In3PAsSb (Imm2), (010) surface, 10.9 Å film by DFT-r2SCAN -> ionization potential 4.9 eV
ordered WSe$_{1.75}$S$_{0.25}$, nanosheet by DFT-PBEsol (remark: doubtful) -> ionization potential 5.1 eV
wurtzite gallium arsenide (P6$_3$mc), (10-10) facet, t$_{film}$ = 13.8 Å by optB88-vdW -> ionization potential 5.0 eV; vs expt.: GaAs (phase not stated): ionisation energy = 5.47 eV (photothreshold)
rutile tin dioxide, (001) facet, t$_{film}$ = 8.0 Å by vdW-DF-cx -> ionization potential 6.4 eV; vs expt.: SnO2 (P42/mnm): ionisation energy = 8.6 eV
ordered Si$_{0.5}$Ge$_{0.25}$Sn$_{0.25}$ (P3m1), (11-20) facet, film thickness: 6.2 Å, termination: H by DFT-HSE06 -> ionization potential 5.5 eV
β-germanium nitride (P6$_3$/m), (0001) facet, t$_{film}$ = 6.2 Å by DFT-PBEsol -> ionization potential 6.3 eV
corundum-type indium oxide, (0001) facet, t$_{film}$ = 14.5 Å by DFT-PBEsol -> ionization potential 6.4 eV; vs expt.: In2O3 (Ia-3): ionisation energy = 8.15 eV
Ga2SeS (P3m1), sheet, 1 layer by DFT (LDA) (remark: doubtful) -> ionization potential 6.4 eV
PbMgSe2 (R-3m), (11-20) surface, 4.1 Å film by DFT-r2SCAN -> ionization potential 5.5 eV
SiH (P-3m1), nanosheet, 2 ML by rev-vdW-DF2 -> ionization potential 5.3 eV
boron phosphide, neutral B$_{P}$ in a sheet, 32-atom simulation cell by optB86b-vdW -> ionization potential 5.5 eV
lithium zinc phosphide, (110)-oriented slab, approx. thickness 8 Å, Ag instead of the outermost Li by HSE06@PBE -> ionization potential 4.9 eV
HfCaO$_2$F$_2$ (R3m), (11-20) facet, t$_{film}$ = 5.5 Å by HSE06@PBE -> ionization potential 8.4 eV
NbTaLi$_2$O$_6$ (R-3), (11-20) facet, t$_{film}$ = 5.2 Å by DFT-PBE -> ionization potential 7.0 eV
zinc tin nitride (P3m1), (11-20) facet, t$_{film}$ = 6.8 Å by RPBE -> ionization potential 4.9 eV
Na$_3$HF$_2$ (C2/m), (100) facet, t$_{film}$ = 5.0 Å by HSE06@PBE -> ionization potential 5.1 eV